Calculated properties

Q: What does PBEsol give for BaAgSiGe2 (I4mm)?
A: The electrical resistivity at 300 K is 16.4 uOhm cm.

Task: estimate the GAM result for TlPN2 (Fd-3m) (remark: doubtful).
Answer: static εr 34.5

Q: What does PBEsol give for NaTl2AlF6 (Fm-3m)?
A: The static εr is 16.6.

Task: estimate the HSE06 result for V2Cu3Pd3 (C222) (remark: not the ground state; doubtful).
Answer: highest Γ-point phonon frequency of the simulation cell 239.7 1/cm

Q: What does PBEsol give for CoCu2In (P4/mmm) (remark: doubtful: the average over energy may be far from the value at the Fermi level itself, and can even change the other way)?
A: The average DOS within approximately ±0.2 eV of the Fermi level is 0.441 states/eV per atom.

Q: What does r²SCAN give for Y2ZnIn (Fm-3m) (biaxially strained by +1.5% in the (110) plane)?
A: The min. optical phonon freq. at Γ (imag. as negative) is 98.97 1/cm.

Task: estimate the GFN1-xTB (tight binding) result for Sn2Si3Ge5 (R3m).
Answer: compression modulus 68 GPa

Task: estimate the LDA result for CdPb2Zn2Se5 (R3m) (remark: doubtful: it includes the strain energy of another functional's geometry).
Answer: heat of formation -0.39 eV/atom

Task: estimate the r²SCAN+rVV10 result for RhNi2Sn (P4/mmm).
Answer: heat of formation -0.21 eV/atom

Q: What does PET-OMat-S (machine-learned potential) give for BeMg3S2Te2 (R3m)?
A: The compression modulus is 46 GPa.

Task: estimate the LDA result for GeTe (germanium(II) telluride) (Pmn21) (remark: doubtful).
Answer: computed energy gap 0.29 eV
Measurements on GeTe (amorphous) find an optical gap of 0.7 eV (amorphous).

Task: estimate the LAK result for zinc-blende MgSe (F-43m).
Answer: average volume per atom 26.5 A^3/atom

Q: What does BLYP give for Y3BiO7 (Cmcm) (remark: doubtful: it includes the strain energy of another functional's geometry)?
A: The heat of formation is -2.85 eV/atom.

Task: estimate the r²SCAN result for Hf3TaC2N2 (Cmmm).
Answer: average volume per atom 11.7 A^3/atom

Q: What does r²SCAN+rVV10 give for Mg2Sc2Cu (I4/mmm) (-1% [100] uniaxial strain)?
A: The average volume per atom is 20.4 A^3/atom.

Task: estimate the r²SCAN result for Ba4SrAu2S7O (Cm).
Answer: heat of formation -1.66 eV/atom